P substituting for Si at the Si(001)/SiO2 interface (dimer-containing model), 0.84·10¹⁴ at./cm² by r²SCAN (remark: includes band bending; an idealized interface; this method failed its lab check) => electron potential energy step due to the dopant, SiO2 side minus Si side -0.28 eV